First-principles data

compound & case & method & Zn–N(ammine) bond distance [Å] & bond length R(Zn–OH) [Å] & minimum Zn–O(H2O) bond distance [Å] & d$_{max}$(Zn–OH2) [Å] \\
\hline
[Zn(NH$_3$)(OH)(H$_2$O)$_3$]+ in water & trigonal-bipyramidal geometry, singlet state & B3LYP-D4/C-PCM with no outer waters & 2.049 & 1.912 & 2.106 & 2.249 \\
[Zn(NH$_3$)$_2$(OH)(H$_2$O)$_2$]+ in water & trigonal-bipyramidal geometry, singlet state & B3LYP-D4/C-PCM with no outer waters & 2.069 & 1.925 & 2.285 & 2.315 \\